fcc Ar [Fm-3m] by r2SCAN+D3(BJ) → calculated electronic band gap 9.6 eV; vs lab value: band gap = 14.2 eV (fcc)
barium osmium nitride BaOsN$_{3}$ [Pmc2$_{1}$], at the lattice parameters of BaFeN$_{3}$ by PBEsol → calculated electronic band gap 0.0 eV
NaSrHfNbO6 [F-43m] by TPSSh → calculated electronic band gap 3.5 eV
zirconium aluminum nitride Zr$_{3}$AlN [Cmcm], +1.5% strain applied along the [001] axis by HSE06 → calculated electronic band gap 0.0 eV